Computed values

## CuInP2S6-type monolayer of CuBiP2Se6 at the transition state of uniform reversal with its dipole like the polar form's, polar form with dipole up, applied vertical field D/ε0, positive upward, atoms fixed
LDA results
remark: not checked against measurements
energy relative to its polar form at 2 V/nm: 42.94 meV per 10-atom cell